With GGA-PBE, we obtain for Mg<sub>2</sub>ZnO<sub>3</sub> (Cmc2<sub>1</sub>) a formation energy per atom of -2.26 eV per atom. Calculations on a two-dimensional crystal of CdNi<sub>2</sub>Br<sub>6</sub> (C2/m) (layer number N = 1) with PET-OMat-S (machine-learned potential) (remark: doubtful: it includes the strain energy of another functional's geometry) yield a formation energy per atom of -0.67 eV per atom.